Calculated properties

Within r2SCAN meta-GGA, a Zn atom (bonded to 4 O; 2.56 Å from the defect) at interstitial H (charge -1; as H on metal; nearest metals Zn at 1.7 Å, In at 1.9 Å, Zn at 2.6 Å, Zn at 3.4 Å and Ga at 3.4 Å) in amorphous InGaZnO4 (remark: not checked against measurements; a learned potential made the glass; usually not the lowest form at this charge; without the cell's charged background, about 0.2 eV higher per unit of positive charge; with the core hole its sign may differ) is found to have an initial-state zinc 1s core-electron binding energy minus its mean value in the film without defects of 0.06 eV and a change in the atom's initial-state Zn 1s binding energy on introducing the defect of -0.02 eV.